Computed values

TlInMo2O8 (P-3m1) by DFT-r2SCAN -> volume per atom 18.4 Å^3/atom
V₂Se (P4/nmm) by rVV10 -> volume per atom 16.4 Å^3/atom